Computed values

r2SCAN meta-GGA run on RaLu2F8 in C2/m finished: energy spacing of the two uppermost valence bands = 0.09 eV
r2SCAN meta-GGA run on BiHfZrO6 in Cmm2 finished: energy spacing of the two uppermost valence bands = 1.13 eV